Calculations on an In atom (neighbours O at 2.03, 2.11, 2.14, 2.20 and 2.22 Å; nearest metal In at 3.19 Å; 4.32 Å from the defect) at an O vacancy holding one H (charge 0; as H on metal; the missing O was bonded to 1 In, 1 Ga and 1 Zn; nearest metals Zn at 1.7 Å, In at 2.1 Å, Ga at 2.5 Å, Zn at 3.2 Å and Zn at 3.5 Å) in a-InGaZnO₄ (cooling rate 270 K/ps) with HSE06 on r²SCAN geometries (remark: a learned potential made the glass; this form is never the stable one in HSE06) yield a s-projected atomic spin population (PAW sphere) of 0.002 electrons, a p component of the local spin magnetization in the PAW sphere of 0.001 electrons and a d spin density integrated over the atom's PAW sphere of 0.001 electrons.